{"compound": "BaAg2SnS4", "space_group": "I222", "method": "r²SCAN", "ε∞": 5.96, "ionic part of the relative permittivity": 6.08, "refr. index": 2.44, "Δn": 0.222, "below-bandgap Fresnel reflectance": 0.175, "electronic polarizability [Å³ per formula unit]": 30.2}
{"compound": "Lu₃Y₁₃O₂₄", "space_group": "C2", "method": "r²SCAN", "ε∞": 3.77, "ionic part of the relative permittivity": 9.01, "refr. index": 1.94, "Δn": 0.002, "below-bandgap Fresnel reflectance": 0.103, "electronic polarizability [Å³ per formula unit]": 67.5}
{"compound": "MnGa₂Se₄", "space_group": "I4̄2m", "method": "r2SCAN and PBEsol+U", "ε∞": 7.41, "ionic part of the relative permittivity": 2.96, "refr. index": 2.72, "Δn": 0.054, "below-bandgap Fresnel reflectance": 0.214, "electronic polarizability [Å³ per formula unit]": 28.4}
{"compound": "Bi₂NiGaO₆", "space_group": "R3", "method": "HSE", "ε∞": 7.23, "refr. index": 2.69, "Δn": 0.317, "below-bandgap Fresnel reflectance": 0.210, "electronic polarizability [Å³ per formula unit]": 19.7}
{"compound": "KSmP₂S₆", "space_group": "P2₁", "method": "HSE", "ε∞": 4.52, "refr. index": 2.13, "Δn": 0.080, "below-bandgap Fresnel reflectance": 0.130, "electronic polarizability [Å³ per formula unit]": 31.5}
{"compound": "SrMnF₄", "space_group": "I4₁/a", "method": "r2SCAN+U and HSE06", "ε∞": 2.18, "refr. index": 1.48, "Δn": 0.003, "below-bandgap Fresnel reflectance": 0.037, "electronic polarizability [Å³ per formula unit]": 5.93, "maximum polar-mode LO frequency ωLO [cm⁻¹]": 476}
{"compound": "HfW₂O₈", "space_group": "P3̄m1", "method": "r2SCAN and r2SCAN+rVV10", "ε∞": 3.55, "ionic part of the relative permittivity": 5.52, "refr. index": 1.89, "Δn": 0.108, "below-bandgap Fresnel reflectance": 0.094, "electronic polarizability [Å³ per formula unit]": 18.6}
{"compound": "RbCuCl3", "space_group": "C2/c", "method": "HSE", "ε∞": 3.11, "refr. index": 1.76, "Δn": 0.128, "below-bandgap Fresnel reflectance": 0.076, "electronic polarizability [Å³ per formula unit]": 12.2}